crystal & theory & result \\
\hline
MgS/MgS$_{1-x}$Te$_x$ (x = 0.125) interface on GaAs(001) & HSE06 with spin–orbit coupling & CBM of MgS$_{0.875}$Te$_{0.125}$ relative to MgS -0.072 eV; VBM of MgS relative to MgS$_{0.875}$Te$_{0.125}$ -1.061 eV; theoretical bandgap of MgS 4.534 eV; theoretical bandgap of MgS$_{0.875}$Te$_{0.125}$ 3.401 eV \\
Si0.5625Ge0.4375/Ge0.9375Sn0.0625 on Ge(001) & HSE06 with spin–orbit coupling & CBM of Ge$_{0.9375}$Sn$_{0.0625}$ relative to Si$_{0.5625}$Ge$_{0.4375}$ 0.354 eV; VBM of Si$_{0.5625}$Ge$_{0.4375}$ relative to Ge$_{0.9375}$Sn$_{0.0625}$ -0.448 eV; theoretical bandgap of Si$_{0.5625}$Ge$_{0.4375}$ 0.640 eV; theoretical bandgap of Ge$_{0.9375}$Sn$_{0.0625}$ 0.546 eV \\